We ran r2SCAN on AuCuAl₂Se₄ (I-4) (applied [100]–[001] shear of +3.38%) and found that its elastic strain energy is 1.025 meV per atom and its shear stress τ is 0.566 GPa.